AM05 predicts that rhombohedral copper indium sulfide (R3m, #160) (remark: doubtful: it includes the strain energy of another functional's geometry) has a relative energy E_rel (reference: I-42d structure) of 65.47 meV atom⁻¹.